Calculated properties

[PBEsol] CuAlS₂ (copper aluminum disulfide) [P6₃/mmc]: density = 3.521 g/cm³, mean distance to the nearest neighbour = 2.191 Å, lattice constant a = 3.517 Å, lattice constant c = 13.62 Å, mean distance from the Al site to its 6 nearest neighbours = 2.402 Å [lab value: CuAlS2 (chalcopyrite, I-42d): density = 3.47 g/cm³]
[r²SCAN] Nb₂RuMo [P4/mmm]: density = 9.788 g/cm³, mean distance to the nearest neighbour = 2.758 Å, lattice constant a = 3.192 Å, lattice constant c = 6.376 Å, mean distance from the Ru site to its 8 nearest neighbours = 2.773 Å
[r²SCAN] AgCo₄MnSe₈ [F4̄3m]: density = 6.452 g/cm³, mean distance to the nearest neighbour = 2.401 Å, lattice constant a = 10.20 Å, mean distance from the Co site to its 6 nearest neighbours = 2.396 Å
[PBEsol] Sr₃Cd₂Sn₂ [Immm]: density = 5.380 g/cm³, mean distance to the nearest neighbour = 3.075 Å, lattice constant a = 4.521 Å, lattice constant b = 4.795 Å, lattice constant c = 20.65 Å, mean distance from the Cd site to its 3 nearest neighbours = 2.824 Å